{"formula": "LiHf2ZrRu2Ir3Al2Si", "sg": "No. 44", "xc": "DFT (r2SCAN)", "incompressibility [GPa]": 204}
{"formula": "Cs10Si4Te3", "sg": "No. 160", "xc": "r2SCAN+rVV10", "incompressibility [GPa]": 11}
{"formula": "Zr3NiPt2", "sg": "Cmcm", "xc": "DFT (r2SCAN)", "V/N [A^3/atom]": 18.3}
{"formula": "Rb3CrSe4", "sg": "No. 62", "xc": "r2SCAN+rVV10", "mass density [g cm⁻³]": 3.99, "energy relative to competing phases [meV atom⁻¹]": 53, "atomization energy per atom [eV atom⁻¹]": 3.19}
{"formula": "KSc20As16Te8", "sg": "P-3m1", "xc": "DFT (r2SCAN)", "G-modulus [GPa]": 18, "tensile modulus [GPa]": 45}
{"formula": "As2S3(11-20) slab", "sg": "No. 185", "xc": "r2SCAN+rVV10", "ionization energy [eV]": 5.43}
{"formula": "CuReO4", "sg": "I41/a", "case": "(116) surface", "xc": "r2SCAN+U+rVV10", "surface energy [J/m²]": 0.33}
{"formula": "Pt5SiSb(001) slab", "sg": "No. 123", "xc": "RPBE", "ΔE_CO* (RPBE) [eV]": -1.73}
{"formula": "SnNb2S4", "sg": "No. 166", "xc": "r2SCAN+rVV10", "net spin moment [Bohr magnetons per atom]": 0.00}
{"formula": "CaBe8N6", "sg": "No. 12", "xc": "an optimally tuned hybrid", "calculated electronic band gap [eV]": 4.34}
{"formula": "KPtCuC4", "sg": "No. 67", "xc": "r2SCAN+rVV10", "E_form [eV atom⁻¹]": -0.03}
{"formula": "Sr32PbGe7N32(100) slab", "sg": "No. 5", "xc": "DFT (r2SCAN)", "surface energy [J/m²]": 1.02}
{"formula": "W9Tc11Zn3Si37", "sg": "No. 99", "xc": "DFT (r2SCAN)", "mass density [g cm⁻³]": 8.34, "energy relative to competing phases [meV atom⁻¹]": 47, "atomization energy per atom [eV atom⁻¹]": 5.67, "electronic DOS g(EF) [per eV per atom]": 0.21}
{"formula": "La2Pd2O7", "sg": "No. 227", "xc": "DFT (r2SCAN)", "incompressibility [GPa]": 178}
{"formula": "FeTeS", "sg": "No. 31", "xc": "DFT (r2SCAN)", "V/N [A^3/atom]": 17.3}
{"formula": "InGaSeS2(0001) slab", "sg": "No. 166", "xc": "r2SCAN+rVV10", "remark": "about 1.8 eV more on a face of like energy", "semi-local DFT ionization potential (IP) [eV]": 5.45, "electron affinity at the semilocal level [eV]": 3.90}
{"formula": "NaSr(BF4)(SO4)", "sg": "No. 59", "xc": "hybrid DFT (HSE06)", "E_form [eV atom⁻¹]": -2.67}
{"formula": "SrPdSe", "sg": "No. 63", "xc": "DFT (r2SCAN)", "mass density [g cm⁻³]": 6.16, "atomization energy per atom [eV atom⁻¹]": 4.14}
{"formula": "Y2BeS4", "sg": "Pnma", "xc": "hybrid DFT (HSE06)", "calculated minimum vertical gap between the valence and conduction bands [eV]": 3.44, "calculated band-gap energy (incl. SOC) [eV]": 3.41}
{"formula": "Li2MgZnP2", "sg": "I-42d", "xc": "r2SCAN+rVV10", "net spin moment [Bohr magnetons per atom]": 0.00}
{"formula": "BaBAsO5", "sg": "P3121", "case": "carriers: electrons", "xc": "hybrid DFT (HSE06)", "smallest vertical energy difference, up to 5 eV, between the electron band and the next band near the conduction band edge in HSE06 [eV]": 1.45}
{"formula": "Ta3Ga2Si4", "sg": "Fddd", "xc": "DFT (r2SCAN)", "mean formation energy of a set of vacancies [eV]": 2.26}
{"formula": "BaTa2MoO6", "sg": "No. 189", "xc": "DFT (r2SCAN)", "donor level depth EC − ED (hydrogenic model) [meV]": 82.1, "hydrogenic donor radius [Å]": 8.4, "static permittivity εs in the screened Coulomb potential of a point charge": 10.7}
{"formula": "orthorhombic Cs2MoO4", "case": "H_i center", "xc": "the study of a defect (r2SCAN, against HSE06's band edges)", "defect formation energy for a midgap Fermi level, minimized over the allowed atomic chemical potentials [eV]": 0.62}
{"formula": "Sr3As2S6", "sg": "P21/c", "xc": "optB86b-vdW", "V/N [A^3/atom]": 24.8}
{"formula": "SrCu2Si", "sg": "Pmmn", "case": "(012) surface", "xc": "DFT (r2SCAN)", "WF [eV]": 3.49}
{"formula": "NaGaSe2", "sg": "No. 122", "case": "start: r²SCAN", "xc": "G0W0 from r2SCAN", "smallest direct quasiparticle gap from G0W0 on top of r2SCAN [eV]": 3.44, "direct QP gap minus fundamental QP gap (G_0W_0 from r2SCAN) [eV]": 0.00}
{"formula": "PdIn14Ge6S28(001) slab", "sg": "No. 2", "xc": "DFT (r2SCAN)", "surface energy [J/m²]": 0.23}
{"formula": "Zn19Hf20N40", "sg": "Cm", "xc": "DFT (r2SCAN)", "V/N [A^3/atom]": 12.2}
{"formula": "NbNi6IrPt3ZnAl8(1110) slab", "sg": "No. 44", "xc": "DFT (r2SCAN)", "remark": "on the NbNi3IrPtZnAl4 side of (1 1 10), C next to Nb, H to Ir and Nb", "Ea(CH4(g) dissociative adsorption, r2SCAN) [eV]": 0.35, "r2SCAN activation energy for dissociation of adsorbed CH4 [eV]": 0.66, "ETS for CH4 dissociation in r2SCAN [eV]": 0.35}
{"formula": "Mn(SeO3)(SeO4)", "sg": "No. 147", "case": "start: r²SCAN", "xc": "spin-polarised G0W0 from r2SCAN (with PBEsol+U's spin-orbit coupling added)", "spin–orbit-corrected G₀W₀(r²SCAN) bandgap [eV]": 3.09, "splitting between majority- and minority-spin CBMs in r²SCAN-based G0W0 with spin-orbit interaction [eV]": 0.00, "energy of the lowest unoccupied d level above the conduction band minimum (G0W0 on r2SCAN, with SOC) [eV]": 0.00}
{"formula": "CmAs23Te12Se24", "sg": "Cm", "xc": "r2SCAN+rVV10", "V/N [A^3/atom]": 26.4}